First-principles data

Al$_4$PAsSb$_2$ (R3m, No. 160) by mBJ -> hole eff. mass (directional harmonic avg.) 0.303 mₑ
CaRu$_2$GeP (I4mm, No. 107) by HISS+SOC -> density of states within about 0.2 eV of the Fermi energy 0.330 states/eV per atom
HInS$_2$ (R3m, No. 160) by rMGGAC (remark: doubtful: the run may have ended in a false, metastable or unconverged electronic or spin state) -> hole eff. mass (directional harmonic avg.) 1.035 mₑ
VAuGa (P-62m) by MACE-MPA-0 (machine-learned potential) (remark: not the ground state; doubtful: it relaxed to a cell whose proportions differ from the given one's by over 8%) -> C$_{44}$ 43.44 GPa, Hill-averaged Poisson ratio 0.388, longitudinal wave speed c$_L$ in a polycrystal 3.699 km s⁻¹, speed of sound (shear waves, polycrystal) 1.580 km s⁻¹, Debye temperature derived from elastic moduli 212.2 K
Sc$_4$PdNi$_2$Cu (R$\bar{3}$m, No. 166), +1% biaxial strain in the (10-10) plane by vdW-DF-C09 -> cell volume per atom 16.2 A^3/atom
GaN by r2SCAN -> static relative permittivity 9.9 [expt.: static permittivity = 9 (wurtzite)]
CoAg$_7$ (Fmmm, No. 69) by BEEF-vdW -> net magnetic moment μ 0.00 μB/atom
SrIrZnGa (R3m, No. 160) by HISS -> density of states within about 0.2 eV of the Fermi energy 0.448 states/eV per atom, Fermi-surface average of v$_F$ 5.568 10⁵ m/s
NiCuTe (F$\bar{4}$3m, No. 216), -1% biaxial strain in the (001) plane by PBEsol (remark: without LO-TO splitting) -> highest Γ-point phonon frequency 230 cm-1
MoSbBi (I4/mmm), +1.5% biaxial strain in the (001) plane, other dimensions held by HSE06+D3(BJ) -> density of states within about 0.2 eV of the Fermi energy 0.455 states/eV per atom
MgCdPb$_2$As$_4$ (I$\bar{4}$, No. 82) by r2SCAN -> ρ 5.967 g/cc, average nearest-neighbor distance ⟨d$_{NN}$⟩ 2.651 angstrom, length of lattice vector a 6.190 angstrom, c-axis lattice parameter 12.36 angstrom, ⟨d⟩ from the As site to its 4 NNs 2.679 angstrom
ZnBe4SSe4 (I-4m2) by PBEsol -> electron band mass 0.42 mₑ